Computed values

* nonpolar o-phase (Pbcn) HfO₂ (111) film with 5 layers of metal ions and vacuum on both sides, indexing cell 4.9 Å × 5.7 Å × 5.2 Å, O-to-NH substitution density of 2 per 48 Å² per side: r2SCAN+rVV10 (remark: not checked against measurements) polymorph energy of the bulk from which the slab was cut, measured from the monoclinic (P21/c) bulk 120.4 meV per cation
* freestanding (112)-oriented tetragonal ZrO₂ (P42/nmc) thin film with a thickness of 8 cation layers, hkl in the 3.6 × 3.6 × 5.2 Å cell setting, 2 H₂O/37 Å² adsorbed on each face: PBEsol on r2SCAN+rVV10 geometries (remark: not checked against measurements) polymorph energy of the bulk from which the slab was cut, measured from the monoclinic (P21/c) bulk 78.7 meV per cation
* unsupported 3-cation-layer Hf₀.₅Zr₀.₅O₂ (001) slab cleaved from the monoclinic P21/c phase, clean surfaces, Hf and Zr occupying alternate lattice planes: r2SCAN+rVV10 (remark: not checked against measurements) polymorph energy of the bulk from which the slab was cut, measured from the monoclinic (P21/c) bulk 0.4 meV per cation